DFT results

compound & space group & system & theory & remark & E$_{form}$ [eV] \\
\hline
YGe$_{2}$TaO$_{8}$ & I-4m2 & neutral Ge vacancy (V$_{\mathrm{Ge}}$) (site 1 of 2), relative to the pure elements, supercell of 36 atoms & MACE-MPA-0 (machine-learned potential) & doubtful & 9.8 \\
InGa$_{5}$Al$_{2}$N$_{8}$ & C222 & neutral In interstitial (In$_{\mathrm{i}}$), relative to the pure elements, supercell of 32 atoms & DFT (r2SCAN) & - & 9.8 \\
Ga$_{3}$PAs$_{2}$ & Pm & neutral As vacancy (V$_{\mathrm{As}}$) (site 3 of 4), relative to the pure elements, supercell of 24 atoms & vdW-DF-cx & doubtful: it includes the strain energy of another functional's geometry & 2.7 \\
Be$_{4}$CdZn$_{3}$Te$_{8}$ & P3m1 & neutral Te vacancy (V$_{\mathrm{Te}}$) (site 6 of 8), relative to the pure elements, supercell of 48 atoms & SCAN+rVV10 & doubtful: it includes the strain energy of another functional's geometry & 1.4 \\
YAlSn$_{2}$ & P4/mmm & neutral Y antisite on the Sn site (Y$_{\mathrm{Sn}}$), relative to the pure elements, supercell of 32 atoms & PET-OMAD-S (machine-learned potential) & - & -0.3 \\
Ba$_{2}$Ag$_{3}$ZnAl$_{4}$ & P-4m2 & neutral Al vacancy (V$_{\mathrm{Al}}$) (site 1 of 3), relative to the pure elements, supercell of 30 atoms & hybrid DFT (HSE06) & doubtful: it includes the strain energy of another functional's geometry & 0.8 \\
OsGa$_{2}$ & Fddd & neutral Os vacancy (V$_{\mathrm{Os}}$), gallium-rich, 36 atoms/cell & AM05 & doubtful: it includes the strain energy of another functional's geometry & 1.2 \\
Hf3PtS4Te4 & P2/m & neutral Te vacancy (site 2 of 2), 24-atom cell, from the pure elements & PET-OMat-S (machine-learned potential) & doubtful: it includes the strain energy of another functional's geometry & 2.0 \\
Ga$_{4}$Al$_{4}$N$_{7}$P & Cm & neutral Ga antisite on the Al site (Ga$_{\mathrm{Al}}$) (site 4 of 4), relative to the pure elements, supercell of 32 atoms & DFT (r2SCAN) & - & 1.9 \\
CdHg$_{2}$S$_{3}$ & I-4m2 & neutral Hg antisite on the S site (Hg$_{\mathrm{S}}$) (next to 4 Hg), relative to the pure elements, supercell of 30 atoms & hybrid DFT (HSE06) & doubtful: it includes the strain energy of another functional's geometry & 2.9 \\
Hf$_{2}$Ti$_{2}$CN$_{3}$ & R3m & neutral Hf antisite on the Ti site (Hf$_{\mathrm{Ti}}$) (next to 6 N), relative to the pure elements, supercell of 32 atoms & DFT (PBEsol) & - & -0.1 \\
TiPtNiZn & I-4m2 & neutral Zn vacancy (V$_{\mathrm{Zn}}$), relative to the pure elements, supercell of 32 atoms & hybrid DFT (HSE06) & doubtful: it includes the strain energy of another functional's geometry & 1.6 \\